compound & space group & functional & result \\
\hline
AuGeS & Amm2 & r2SCAN & N(EF) including spin-orbit coupling 0.36 per eV per atom \\
Cu4Au4Zn3 & Immm & r2SCAN & N(EF) including spin-orbit coupling 0.27 per eV per atom \\
Pt₇Al₃ & C2/m & r2SCAN & N(EF) including spin-orbit coupling 0.40 per eV per atom; cohesive energy with SOC 5.46 eV/atom \\
Ni₅Pt & C2/m & r2SCAN & N(EF) including spin-orbit coupling 0.92 per eV per atom; cohesive energy with SOC 4.71 eV/atom \\
Hf₂MnPt & P4/mmm & r2SCAN & N(EF) including spin-orbit coupling 0.82 per eV per atom; cohesive energy with SOC 5.65 eV/atom \\
Hf₂MoIr & P4/mmm & r2SCAN & N(EF) including spin-orbit coupling 0.67 per eV per atom \\
Pt₂CuAg & R3m & r2SCAN & N(EF) including spin-orbit coupling 0.42 per eV per atom \\
La₈PdAu₂ & C2/m & r2SCAN & N(EF) including spin-orbit coupling 0.85 per eV per atom \\